Si(110) with one H on every top Si atom after H→F exchange of 0.8 per nm², 1.25 nm² supercell | r2SCAN+rVV10 (remark: this method missed its lab check on level shifts) | E_vac(modified) − E_vac(unmodified), each relative to the potential deep in the slab: 0.14 eV
AlN(10-10), with one NH2 on each top Al and one H on each top N, after adsorbing 2.2 HCl per nm², 0.93 nm² cell | r2SCAN+rVV10 | E_vac(modified) − E_vac(unmodified), each relative to the potential deep in the slab: 1.23 eV
initially clean m-HfO₂(001) after O → 2 F exchange at 8.5 O/nm² (rearranged structure), 1.05 nm² supercell | r2SCAN+rVV10 (remark: a rebuilt layer, which a real surface needn't reach) | E_vac(modified) − E_vac(unmodified), each relative to the potential deep in the slab: 1.28 eV
alpha-cristobalite SiO₂(101) bearing 4.9 × 10¹⁴ F atoms/cm², after subsequent adsorption of 3.7 × 10¹⁴ HF molecules/cm², 1.63 nm² supercell | RPBE//r2SCAN+rVV10 (remark: a rebuilt layer, which a real surface needn't reach) | E_vac(modified) − E_vac(unmodified), each relative to the potential deep in the slab: 0.17 eV